Calculated properties

β-Si3N4(0001) with 6.0 OH and 6.0 NH per nm², carrying the product of O-H* + Mo(MeCp)(CO)2(NO) → O-Mo(CO)2(NO)* + MeCpH, reaction Mo(CO)2(NO)* + H2 → Mo(CO)(NO)(H2)* + CO, 1.50 nm² cell; optB88-vdW//r2SCAN+rVV10 (remark: not checked against measurements; a higher saddle may lie on the way; the precursor's own reaction is doubtful; the saddle may be that of another motion; the slab has a lower form); ΔE‡ (from the adsorbed state) 1.33 eV; transition-state energy relative to the separated reactants 1.13 eV